Simulation summary

Q: What does r2SCAN molecular dynamics give for the recoil ejection of Ga from the surface of GaAs(100)-(2×2), ending in As-S pairs (kick along the outward normal to the Ga atom, which has 3 Ga-As and 1 Ga-S bonds to the surface and lies 1.50 Å below the highest atom, 1.28 nm² cell at 0 K, one trajectory after a recoil of 9.38 eV)?
A: The pull-back force on Ga at 94.31 fs is 0.95 eV/Å, the pull-back force on Ga at 111.55 fs is 1.02 eV/Å, the pull-back force on Ga at 130.16 fs is 1.03 eV/Å, the pull-back force on Ga at 150.33 fs is 0.93 eV/Å, the pull-back force on Ga at 172.22 fs is 0.65 eV/Å and the pull-back force on Ga at 195.6 fs is 0.38 eV/Å.